Simulation summary

r2SCAN meta-GGA predicts that Au₃CuBa₃ [Imm2] has a width of hyperbolic range of 0.00 eV and a mean interband ε2 from 800 to 2500 nm of 22.
r²SCAN+rVV10 predicts that Cu₂LaSb₂O₄Se₂ [I4/mmm] has a width of hyperbolic range of 0.49 eV and a mean interband ε2 from 800 to 2500 nm of 5.8.
r²SCAN+rVV10 gives BiGa₂La [P4/mmm] a width of hyperbolic range of 0.00 eV and a mean interband ε2 from 800 to 2500 nm of 65.
r2SCAN meta-GGA predicts that AuZr₄Ge [P4/mcc] has a width of hyperbolic range of 0.00 eV and a mean interband ε2 from 800 to 2500 nm of 41.
r2SCAN meta-GGA gives Ga₂CaSr [Cmcm] a width of hyperbolic range of 0.00 eV and a mean interband ε2 from 800 to 2500 nm of 20.
r2SCAN meta-GGA predicts that Al₃InZn₄Sr₂ [P4̄m2] has a width of hyperbolic range of 0.00 eV and a mean interband ε2 from 800 to 2500 nm of 19.
r2SCAN meta-GGA gives CuBa₃ [P4/mmm] a width of hyperbolic range of 0.00 eV and a mean interband ε2 from 800 to 2500 nm of 22.
r²SCAN+rVV10 predicts that La₆Si₂AsTe₃ [C2/m] has a width of hyperbolic range of 0.00 eV and a mean interband ε2 from 800 to 2500 nm of 5.4.
r2SCAN meta-GGA gives AlGa₂Y₆ [Immm] a width of hyperbolic range of 0.00 eV and a mean interband ε2 from 800 to 2500 nm of 35.
r2SCAN meta-GGA predicts that RuSc₆Te₂ [P6̄2m] has a width of hyperbolic range of 0.00 eV and a mean interband ε2 from 800 to 2500 nm of 34.
r2SCAN meta-GGA predicts that CuLa₂Ge₃ [Fmmm] has a width of hyperbolic range of 0.00 eV and a mean interband ε2 from 800 to 2500 nm of 23.
r2SCAN meta-GGA predicts that AlNbTa₁₄ [Cmmm] has a width of hyperbolic range of 0.00 eV and a mean interband ε2 from 800 to 2500 nm of 48.
r2SCAN meta-GGA predicts that MoWNb₁₄ [Cmmm] has a width of hyperbolic range of 0.00 eV and a mean interband ε2 from 800 to 2500 nm of 28.
r2SCAN meta-GGA predicts that Ga₂Pd₃Mg₃ [Cmcm] has a width of hyperbolic range of 0.00 eV and a mean interband ε2 from 800 to 2500 nm of 49.
r2SCAN meta-GGA gives ZnAuCu₂Y₄ [R3̄m] a width of hyperbolic range of 0.00 eV and a mean interband ε2 from 800 to 2500 nm of 33.
r2SCAN meta-GGA predicts that RuV₂Nb [P4/mmm] has a width of hyperbolic range of 0.00 eV and a mean interband ε2 from 800 to 2500 nm of 58.
r2SCAN meta-GGA predicts that Zn₂Pd₄La₃ [C2/m] has a width of hyperbolic range of 0.00 eV and a mean interband ε2 from 800 to 2500 nm of 38.
r2SCAN meta-GGA gives Cu₇Sr₂ [R3̄m] a width of hyperbolic range of 0.00 eV and a mean interband ε2 from 800 to 2500 nm of 50.
r2SCAN meta-GGA gives ZnCuRh₂ [C2/m] a width of hyperbolic range of 0.00 eV and a mean interband ε2 from 800 to 2500 nm of 48.
r2SCAN meta-GGA gives AlPd₂Mg [P4/mmm] a width of hyperbolic range of 0.00 eV and a mean interband ε2 from 800 to 2500 nm of 13.
r2SCAN meta-GGA predicts that InHg₂Li₈ [R3̄m] has a width of hyperbolic range of 0.00 eV and a mean interband ε2 from 800 to 2500 nm of 28.
r2SCAN meta-GGA predicts that Rh₅Ru₄ [I4/mmm] has a width of hyperbolic range of 0.00 eV and a mean interband ε2 from 800 to 2500 nm of 119.
r2SCAN meta-GGA predicts that GaAu₆CuBa₂ [R3̄m] has a width of hyperbolic range of 0.00 eV and a mean interband ε2 from 800 to 2500 nm of 26.
r2SCAN meta-GGA gives IrNiY₃ [C2/m] a width of hyperbolic range of 0.00 eV and a mean interband ε2 from 800 to 2500 nm of 38.